With rev-vdW-DF2, we obtain for the (110) surface plane of Ru1 Ta4 (No. 87) (slab thickness = 10.2 Å) a calculated electronic band gap of 0.0 eV. With r²SCAN+rVV10, we obtain for Sb replacing S (Sb_{S}) (next to 3 Mo) in Mo1 S1 Te3 W1 (No. 156) (1 out of 6) a calculated HOMO-LUMO energy gap ΔEHL of 0.000 eV. With DFT-HSE06, we obtain for TiV2Nb2Cr2 (C2/m) a formation energy per atom of 0.3 eV per atom. Calculations on Cu1 Mo1 Ni3 Ru3 (No. 25) with vdW-DF2 yield a density of states N(E) averaged over approximately EF ± 0.4 eV of 1.176 states/eV per atom and a mixing energy relative to MoRu4Ni3 and MoCu4Ni3 in the Pmm2 structure of -28.13 meV atom⁻¹. Calculations on neutral interstitial H (H_{i}) in Br1 Cd1 Sb1 Sr1 (No. 166) (32-atom supercell) with mTASK yield a total spin magnetic moment of the cell of 0.999 Bohr magnetons and a largest local spin magnetic moment μ_spin of 0.188 Bohr magnetons. With HSE12s, we obtain for the (100) surface plane of Ag5 Pt7 (No. 10) (slab thickness = 17.8 Å) a density of states N(E) averaged over approximately EF ± 0.2 eV of 0.517 states/eV per atom. With r²SCAN-L, we obtain for Pb replacing Sb (Pb_{Sb}) in Sb2 Te3 (No. 43) (1 out of 12) (remark: doubtful: it includes the strain energy of another functional's geometry) a substitution energy E_sub of -0.7 eV. With DFT-r2SCAN, we obtain for Zn substituting for In in MgAgCuIn (F-43m) (1 in 8) (remark: doubtful) a substitution energy E_sub of -0.1 eV. Calculations on a neutral Cd vacancy (V_{Cd}) (site 3 of 3) in Cd5 S6 Zn1 (No. 146) (24-atom supercell) with DFT-r2SCAN (remark: doubtful: the moment doesn't fit the electron count, so bands are partly filled on this k-mesh) yield a calculated max. energy gap near EF of 1.649 eV and a calculated HOMO-LUMO energy gap ΔEHL of 0.000 eV. Calculations on a neutral O vacancy (V_{O}) (site 3 of 8) in Ge1 O8 Ti2 Zr1 (No. 8) (pure-element reservoirs, 36-atom supercell) with MACE-MPA-0 (machine-learned potential) yield a defect formation enthalpy ΔHf of 4.9 eV. With HISS, we obtain for Ag1 Ga3 La2 Pt4 (No. 115) a calculated electronic band gap of 0.0 eV. With r²SCAN+D3(BJ)-ATM, we obtain for Al substituting for In (site 1 of 2) in CsInBr3 (R-3) (1 in 6) a substitution energy E_sub of -0.7 eV. With DFT (LDA), we obtain for the (001) surface plane of CmAs (No. 225) (slab thickness = 14.5 Å) a work function Φ of 4.1 eV. With DFT-r2SCAN, we obtain for the (001) surface plane of Ga1 Rh5 Y6 (No. 71) (slab thickness = 7.2 Å) a density of states N(E) averaged over approximately EF ± 0.2 eV of 0.675 states/eV per atom. With r²SCAN+SOC, we obtain for Ac1 Li2 Na1 P2 (No. 164) a formation energy per atom of -1.1 eV per atom. Calculations on the (010) surface plane of Al2 Ga1 La1 Pd1 (No. 44) (slab thickness = 8.7 Å) with HSE12s+SOC (remark: doubtful: it includes the strain energy of another functional's geometry) yield a surface energy γ of 1.3 J/m².